{"formula": "Al(Me-amd)I2 adsorbed on Al-terminated θ-CuAl2(001)", "case": "Me-amd: N,N'-dimethylacetamidinate", "xc": "detailed balance with unit sticking on r2SCAN+rVV10//rev-vdW-DF2", "remark": "the same calculation in rev-vdW-DF2 missed its lab check on binding energies", "log10 of the desorption rate constant in s⁻¹ at 200 °C": -2.3, "log10 of the desorption rate constant in s⁻¹ at 300 °C": 1.9, "log10 of the desorption rate constant in s⁻¹ at 400 °C": 4.8}
{"formula": "F/α-cristobalite SiO₂(101) at a coverage of 4.9 nm⁻²", "case": "etch step (*O)2SiF2 + CF4(g) → (*O)SiF3 + *OCF3 (CF4 breaking the Si-O back bond; once the site has reacted with 1 HF), 1.63 nm² surface cell", "xc": "transition-state theory on RPBE//r2SCAN+rVV10", "remark": "r2SCAN+rVV10 missed its lab check on barriers", "log₁₀[r(1 Torr, 25 °C)/s⁻¹] for reaction from the gas phase (r per free site)": -64.3, "log₁₀[r(1 Torr, 250 °C)/s⁻¹] for reaction from the gas phase (r per free site)": -36.0, "log₁₀[r(1 Torr, 600 °C)/s⁻¹] for reaction from the gas phase (r per free site)": -20.8}
{"formula": "CH₃OH* + F* → CH₃O* + HF* on Ir(111) predosed to 11.6 F per nm²", "case": "surface cell area 1.03 nm²", "xc": "rev-vdW-DF2", "remark": "this method missed its lab check on clean surfaces' barriers; only an estimate, as no saddle converged", "activation barrier with respect to the separately adsorbed reactants [eV]": 0.49, "E_TS(covered) − E_TS(clean), both relative to the gas phase [eV]": -0.85}
{"formula": "Si(100)(2×1) with 0.5 ML OH and 0.5 ML H paired on each dimer, with OH confined to one side of the row", "case": "C atom (bonded to 3 H and In; one of 3 alike) of intact adsorbed InMe3, adsorption density 0.85 nm⁻²", "xc": "r2SCAN on r2SCAN+rVV10 geometries", "Bader effective charge of carbon in the ground state [e]": -0.38, "QTAIM charge of C in the presence of the core hole, including the hole's charge [e]": -1.20, "adsorbate Bader electron gain in the core-hole state (overstates charge transfer)": 0.08, "difference between the highest and lowest initial-state C 1s shifts of like atoms [eV]": 0.19}
{"formula": "tetragonal barium titanate", "case": "Znᵢ defect", "xc": "r2SCAN with HSE06 band edges", "remark": "the perfect host is probably unstable at 0 K; a lower state may be missing; a further charge may be stable", "highest stable defect charge state [e]": 2, "lowest stable net charge [e]": 0.00}
{"formula": "Au substituting for Ta in amorphous TaC", "case": "averaged over the different sites", "xc": "RPBE on r2SCAN geometries", "remark": "not checked against measurements; a learned potential made the glass; some hops end in hardly any well; other atoms move most in some hops; some hops don't start from their lowest state; sites were chosen for an easy hop of the host's atom", "vacancy exchange barrier with a neighboring Ta vacancy [eV]": 0.29}
{"formula": "tungsten trioxide", "sg": "P2₁/c", "case": "As_O defect, 4e Wyckoff site, 2 W neighbours, mean distance 1.91 Å", "xc": "DD-RSH-CAM", "remark": "this charge state isn't settled", "shortest As–O bond length, q = +5 [angstrom]": 1.80, "distance of the As atom from the lattice site, charge +5 [angstrom]": 2.56}
{"formula": "interface-adjacent O vacancy for o-Hf₀.₅Zr₀.₅O₂(100) on a-SiO₂", "case": "1.8 Å into the amorphous SiO2 from interface 1, total charge 0, reaction: Si-Si + H2O → Si-OH + H-Si", "xc": "RPBE", "remark": "one path at one site in one model; the bonds that change differ from those named; not checked against measurements", "forward reaction barrier [eV]": 2.22, "backward barrier [eV]": 1.45, "energy change of the reaction (products minus reactants) [eV]": 0.77}
{"formula": "two-step (EtCp)2MoH2–HCOOH sequence for thermal ALD of Mo on Mo(110)", "case": "doses: 10 Pa for 2 s then 100 Pa for 10 s, with 5 s purges", "xc": "a mean-field microkinetic model on RPBE//rev-vdW-DF2 (worse than guessing on published processes)", "remark": "this model missed its lab check; the precursor already loosens a ligand as it lands; the model has no sink for the precursor's carbon, so any that stays limits growth; saturation is unsure, as dense layers rebuild the surface; self-limited growth; the precursor alone deposits more if its residues can form a compound", "net growth per cycle of molybdenum at a deposition temperature of 400 °C [atoms/nm²]": 1.4}
{"formula": "Ir(PF₃)₃ adsorbed on Si-terminated IrSi(011) (axes b < a < c)", "xc": "RPBE//rev-vdW-DF2", "remark": "the same calculation in rev-vdW-DF2 missed its lab check", "energy of formation from Ir(s), HF(g), PH₃(g) and H₂(g) [eV]": -5.23}
{"formula": "Rh", "sg": "Fm-3m", "case": "under a constant hydrostatic pressure of 8 GPa, in shear on (111) along [11-2], other stresses relaxed, stress and strain counted from the hydrostatic state", "xc": "r2SCAN", "remark": "not checked against measurements", "theoretical shear strength at the first true-stress peak [GPa]": 13.6, "critical engineering shear strain at the stress peak [%]": 14}
{"formula": "formation of the Rh(PF₃)₃⁺/H⁻ ion pair in electron collisions with free RhH(PF₃)₃ molecules", "xc": "PBE0-D3(BJ)//ωB97X-D3(BJ)", "remark": "not checked against measurements", "thermochemical reaction threshold ΔE(0 K) [eV]": 9.82}